Computed values

r²SCAN+rVV10 run on (101)-oriented alpha-cristobalite SiO2 with 4.9 Q3 Si-OH surface sites per nm², band of the O-H stretch of OH bonded to Hf (the highest in wavenumber of 3 such; one mode per cell) at the reacting site before the step Hf-O-H* + SiCl4 → Hf-O-SiCl3* + HCl (earlier: HfCl4 binds at O-H and loses Cl as HCl, then H2O replaces the grafted group's Cl with OH, releasing HCl (three times)), 1.6 nm² cell (remark: not checked against measurements) finished: infrared intensity (per cell, field normal to the surface) = 100 km/mol
rev-vdW-DF2 run on Si(100)-(2×1), with one H on each dimer atom, band of the Si-Si stretch of Si bonded to C, two O and Si (mixed with the motion of the slab's own bonds; one mode per cell) at the reacting site after the step Si-H* + Si(nPr)(OMe)3 → Si-Si(nPr)(OMe)2* + MeOH, 1.2 nm² cell (remark: not checked against measurements; the product may have lower forms) finished: infrared intensity (per cell, field normal to the surface) = 9.0 km/mol